First-principles data

O dangling bond (backed by one Si) with added OH near the interface of SiO2 on the polar faces of 4H-SiC, 3.3 Å into a-SiO2 from interface 1, SiO2/4H-SiC(0001) (Si face)
functional: HSE06
remark: one site in one model; shallow levels aren't counted; a lower structure may be missing
thermodynamically stable charge state over the entire 4H-SiC band gap: 0.00 e